DFT results

BAl₃P₂As₂ (P3m1) by GW (G0W0 from PBEsol) => theoretical bandgap 1.3 eV
ZrTeO4 (Cmmm) by PBE0@PBE => theoretical bandgap 2.8 eV
Si₂CGe (P3m1), +3% biaxial strain in the (0001) plane, other dimensions held by GFN1-xTB (tight binding) => theoretical bandgap 0.0 eV
Ba₃Mg₂Zr₃Sb₁₀ (Amm2) by LDA => theoretical bandgap 0.0 eV